Calculations on AuSn₂P (R-3m) with r2SCAN yield an Au 5d PDOS per atom integrated over occupied states of 9.6, a centre of gravity of the occupied Au 5d states with respect to the Fermi energy of -4.83 eV, a Sn 5s PDOS per atom integrated over occupied states of 1.6, a centre of gravity of the occupied Sn 5s states with respect to the Fermi energy of -6.81 eV, a Sn 5p PDOS per atom integrated over occupied states of 2.3 and a centre of gravity of the occupied Sn 5p states with respect to the Fermi energy of -3.95 eV.
With r2SCAN, we obtain for Mn₂PtSb₆ (P-31m) a Sb 5p PDOS per atom integrated over occupied states of 3.4 and a centre of gravity of the occupied Sb 5p states with respect to the Fermi energy of -3.08 eV.
Calculations on Ba₄LaPd₃O₁₂ (C2/m) with r2SCAN yield a Pd 4d PDOS per atom integrated over occupied states of 7.8, a centre of gravity of the occupied Pd 4d states with respect to the Fermi energy of -3.87 eV, an O 2p PDOS per atom integrated over occupied states of 5.0 and a centre of gravity of the occupied O 2p states with respect to the Fermi energy of -2.17 eV.
With r2SCAN+rVV10, we obtain for AcH2I (P-3m1) an Ac 6d PDOS per atom integrated over occupied states of 1.9, an Ac 5f PDOS per atom integrated over occupied states of 0.4, a band center ε_5f − E_VBM of occupied Ac states of -1.41 eV, a H 1s PDOS per atom integrated over occupied states of 1.1, a band center ε_1s − E_VBM of occupied H states of -1.78 eV and an I 5p PDOS per atom integrated over occupied states of 5.1.
With r2SCAN, we obtain for CaMg₂Rh₂ (P4/mbm) a Rh 4d PDOS per atom integrated over occupied states of 9.0 and a centre of gravity of the occupied Rh 4d states with respect to the Fermi energy of -1.64 eV.
With r2SCAN, we obtain for TiNiAs₂ (Pnma) an As 4p PDOS per atom integrated over occupied states of 3.7 and a centre of gravity of the occupied As 4p states with respect to the Fermi energy of -3.89 eV.
With r2SCAN, we obtain for BaLaPd10 (Pmmm) a Pd 4d PDOS per atom integrated over occupied states of 9.3 and a centre of gravity of the occupied Pd 4d states with respect to the Fermi energy of -2.49 eV.
Calculations on LaPdAl₄ (Cmcm) with r2SCAN yield an Al 3p PDOS per atom integrated over occupied states of 2.1 and a centre of gravity of the occupied Al 3p states with respect to the Fermi energy of -3.21 eV.
With r2SCAN, we obtain for YPtGa (Pnma) an Y 4d PDOS per atom integrated over occupied states of 2.0, a centre of gravity of the occupied Y 4d states with respect to the Fermi energy of -2.77 eV, a Pt 5d PDOS per atom integrated over occupied states of 8.9, a centre of gravity of the occupied Pt 5d states with respect to the Fermi energy of -3.64 eV, a Ga 4s PDOS per atom integrated over occupied states of 1.2 and a centre of gravity of the occupied Ga 4s states with respect to the Fermi energy of -6.80 eV.
Calculations on RbGdHgS₃ (Cmcm) with r2SCAN+rVV10 yield a Rb 4p PDOS per atom integrated over occupied states of 6.0, a band center ε_4p − E_VBM of occupied Rb states of -10.20 eV, a Gd 5d PDOS per atom integrated over occupied states of 1.9, a Gd 4f PDOS per atom integrated over occupied states of 7.1, a band center ε_4f − E_VBM of occupied Gd states of -4.06 eV and a Hg 5d PDOS per atom integrated over occupied states of 9.9.
Calculations on La₄Ir₂Ge (I-42d) with r2SCAN yield a Ge 4s PDOS per atom integrated over occupied states of 1.4, a centre of gravity of the occupied Ge 4s states with respect to the Fermi energy of -7.83 eV, a Ge 4p PDOS per atom integrated over occupied states of 3.0 and a centre of gravity of the occupied Ge 4p states with respect to the Fermi energy of -1.51 eV.
With r2SCAN, we obtain for RhPt₁₂Sb₃ (P4/mmm) a Sb 5p PDOS per atom integrated over occupied states of 3.0 and a centre of gravity of the occupied Sb 5p states with respect to the Fermi energy of -5.80 eV.
Calculations on ZrCuAuAl (P63mc) with r2SCAN yield an Al 3p PDOS per atom integrated over occupied states of 2.7 and a centre of gravity of the occupied Al 3p states with respect to the Fermi energy of -3.19 eV.
Calculations on TiAu (P4/mmm) with r2SCAN yield a Ti 3d PDOS per atom integrated over occupied states of 2.9, a centre of gravity of the occupied Ti 3d states with respect to the Fermi energy of -1.70 eV, an Au 5d PDOS per atom integrated over occupied states of 9.6 and a centre of gravity of the occupied Au 5d states with respect to the Fermi energy of -5.25 eV.
Calculations on AmZrO₃ (Pnma) with r2SCAN yield an O 2p PDOS per atom integrated over occupied states of 4.9 and a band center ε_2p − E_VBM of occupied O states of -5.54 eV.
With r2SCAN, we obtain for La3ZrN4 (Cmmm) a La 5d PDOS per atom integrated over occupied states of 1.5, a centre of gravity of the occupied La 5d states with respect to the Fermi energy of -2.73 eV, a La 4f PDOS per atom integrated over occupied states of 0.2, a centre of gravity of the occupied La 4f states with respect to the Fermi energy of -2.28 eV, a Zr 4d PDOS per atom integrated over occupied states of 2.1 and a centre of gravity of the occupied Zr 4d states with respect to the Fermi energy of -3.04 eV.
With r2SCAN, we obtain for MgHf₂Cu₂ (P4/mbm) a Hf 5d PDOS per atom integrated over occupied states of 3.3, a centre of gravity of the occupied Hf 5d states with respect to the Fermi energy of -2.04 eV, a Cu 3d PDOS per atom integrated over occupied states of 9.6 and a centre of gravity of the occupied Cu 3d states with respect to the Fermi energy of -3.83 eV.
With r2SCAN+rVV10, we obtain for CaMnSi (P4/nmm) a Mn 3d PDOS per atom integrated over occupied states of 5.6, a band center ε_3d − E_VBM of occupied Mn states of -3.35 eV, a Si 3p PDOS per atom integrated over occupied states of 4.0 and a band center ε_3p − E_VBM of occupied Si states of -2.50 eV.
With r2SCAN, we obtain for ZrWMoO₈ (R3) a Zr 4d PDOS per atom integrated over occupied states of 1.6, a band center ε_4d − E_VBM of occupied Zr states of -3.24 eV, a W 5d PDOS per atom integrated over occupied states of 3.1, a band center ε_5d − E_VBM of occupied W states of -3.77 eV, a Mo 4d PDOS per atom integrated over occupied states of 3.3 and a band center ε_4d − E_VBM of occupied Mo states of -3.87 eV.
Calculations on TeSe₂ (R-3m) with r2SCAN+rVV10 yield a Te 5s PDOS per atom integrated over occupied states of 2.0, a band center ε_5s − E_VBM of occupied Te states of -11.52 eV, a Te 5p PDOS per atom integrated over occupied states of 3.2, a Se 4p PDOS per atom integrated over occupied states of 4.4 and a band center ε_4p − E_VBM of occupied Se states of -2.59 eV.
Calculations on YScSi2O7 (C2) with r2SCAN yield an O 2p PDOS per atom integrated over occupied states of 5.1 and a band center ε_2p − E_VBM of occupied O states of -2.28 eV.
Calculations on BaCu₉Sn₄ (I4/mcm) with r2SCAN yield a Ba 5p PDOS per atom integrated over occupied states of 6.0, a centre of gravity of the occupied Ba 5p states with respect to the Fermi energy of -13.53 eV, a Cu 3d PDOS per atom integrated over occupied states of 9.8, a centre of gravity of the occupied Cu 3d states with respect to the Fermi energy of -3.24 eV, a Sn 5s PDOS per atom integrated over occupied states of 1.5 and a centre of gravity of the occupied Sn 5s states with respect to the Fermi energy of -7.90 eV.
With r2SCAN, we obtain for Na₂ScInSi₄O₁₂ (C2) a Sc 3d PDOS per atom integrated over occupied states of 1.2, a band center ε_3d − E_VBM of occupied Sc states of -2.67 eV, an In 5s PDOS per atom integrated over occupied states of 0.5, a band center ε_5s − E_VBM of occupied In states of -5.32 eV, an In 5p PDOS per atom integrated over occupied states of 0.7 and a band center ε_5p − E_VBM of occupied In states of -3.55 eV.
Calculations on Zr2OsPtSb2 (I-42d) with r2SCAN yield a Zr 4d PDOS per atom integrated over occupied states of 3.0, a band center ε_4d − E_VBM of occupied Zr states of -2.13 eV, an Os 5d PDOS per atom integrated over occupied states of 7.3, a band center ε_5d − E_VBM of occupied Os states of -2.00 eV, a Pt 5d PDOS per atom integrated over occupied states of 8.9 and a band center ε_5d − E_VBM of occupied Pt states of -3.97 eV.